Computed values

When hexagonal Zr3PdPt2Al3 (space group P-62m, #189) is calculated with r²SCAN, the unscreened Drude plasma energy is 3.08 eV, the minimum unscreened plasma energy over polarizations is 0.93 eV, the energy of the lowest plasmon mode is 16.16 eV, the solar absorptivity of the opaque material is 44 %, the T_vis of a 10 nm film is 17 % and the spectral width of the hyperbolic regime is 0.35 eV.